First-principles data

Formula, Symmetry, Case, Functional, Remark, Theoretical band gap [eV]
zinkosite (ZnSO₄), -, -1.6% [010] uniaxial strain, AM05, doubtful: the cell may not be fully relaxed, 4.24
GaAlN₂, P3m1, ε_biax = +0.5% in the (0001) plane, HSE06@PBE, -, 4.16
Sc₂Ge₂Te₅, P3̄m1, -, HSE06, -, 1.02
Ba₃Au₂, R3̄, 3 GPa, r2SCAN, -, 0.00